[PET-OMat-S (machine-learned potential)] tetragonal CoIr5Nb2 (I4/mmm): bulk modulus = 289 GPa
[r²SCAN] orthorhombic As2CdIn2P2Sn (Fmm2): mean electron effective mass = 0.04 electron masses
[PBEsol] monoclinic CrRh2Te4 (C2/m), (110) slab, 11.3 Å thick film: surface energy = 0.8 J/m²
[PBEsol] Ti2Ta2Pt4Al3Cu5 (Fmm2): density of states within about 0.4 eV of the Fermi level = 0.540 states/eV per atom
[DSH] triclinic O3PY3 (P-1), neutral vacancy on the P sublattice, simulation box of 28 atoms (remark: doubtful): net spin moment of the cell = 0.500 μB, largest spin moment on one atom = 0.027 μB
[MS0] delafossite AgAlO2 (R-3m), Ta substituting for Ag, 1 in 7 (remark: doubtful: differences from other cells or methods may come from unequal k-meshes, smearings or other settings): largest spin moment on one atom = 0.986 μB
[r2SCAN+rVV10] monoclinic LaSb6Y5 (C2/m), (010) slab, 13.1 Å thick film (remark: doubtful: it includes the strain energy of another functional's geometry): surface energy = 1.3 J/m²
[r2SCAN+D3(BJ)] berndtite (S2Sn) (P-3m1), atomically thin sheet, thickness of 5 layers: cleavage energy = 0.3 J/m²
[DSH] trigonal Al4In2P5Sb (P3m1): calculated widest gap near the Fermi level = 1.120 eV, calculated gap between filled and empty levels = 1.120 eV
[PBEsol] FrRuF6 (R-3m), (11-20) surface, 4.1 Å film: net magnetic moment = 0.4 μB per atom
[HSE06] Na2TaNbO6 (R3) (remark: doubtful: it includes the strain energy of another functional's geometry): energy of mixing from NaTaO3 and NaNbO3 in the R3c structure = -0.833 meV/atom
[PBEsol] monoclinic Si6Sn (C2/m), neutral vacancy on the Si sublattice (site 4 of 6), simulation box of 42 atoms: mean outward shift of the defect site's first shell of neighbours = -0.451 Å, largest shift of a host atom = 1.140 Å
[SG4] rhombohedral As3Sc8SiTe4 (R-3m), S substituting for Te (site 1 of 2), substitution level 1/8: density of states within about 0.4 eV of the Fermi level = 0.396 states/eV per atom
[PBEsol] tetragonal Fe6PdPt (P4/mmm), neutral vacancy on the Fe sublattice (next to 8 Fe and 4 Pd), simulation box of 32 atoms: density of states within about 0.4 eV of the Fermi level = 1.166 states/eV per atom, spin polarisation near the Fermi level = -40.52 %, net spin moment of the cell = 64.08 μB, largest spin moment on one atom = 2.771 μB
[EV93] α-Cu3O8V2: largest spin moment on one atom = 0.622 μB
[HSE06] BaAg2Te2 (Pnma): calculated band gap = 1.5 eV
[HISS] tetragonal AgTi12Zn3 (P4/mmm), Li substituting for Zn (site 1 of 2), substitution level 1/6: density of states within about 0.4 eV of the Fermi level = 0.833 states/eV per atom
[rMS-RPBEl] orthorhombic Pd2W (Immm), (100) slab, 6.9 Å thick film: calculated band gap = 0.0 eV
[HSE06] beta-NaFeO2-type GeN2Zn, Cu substituting for Zn, substitution level 1/8 (remark: doubtful): calculated widest gap near the Fermi level = 1.994 eV [measured: undoped GeN2Zn (Pna21): band gap 3.4 eV (photoluminescence)]
[SCAN] orthorhombic Ag7AuSn (Imm2): density of states within about 0.4 eV of the Fermi level = 0.260 states/eV per atom
[PBEsol+SOC] orthorhombic Fe2Pd3Pt3 (Fmmm) (remark: not the ground state): net magnetic moment = 1.0 μB per atom
[PBEsol+DMFT] PtMn (P4/mmm): largest lasting moment of a d shell in the paramagnet = 3.763 μB, largest instantaneous moment of a d shell = 3.894 μB
[HSE06] CoGaPtTi, (100) slab, approx. thickness 10 Å, Al instead of the outermost Ga: work function = 4.3 eV
[GAM] tetragonal GaI4Li (I-4), Pb substituting for Ga, substitution level 1/5: net spin moment of the cell = 0.999 μB, largest spin moment on one atom = 0.121 μB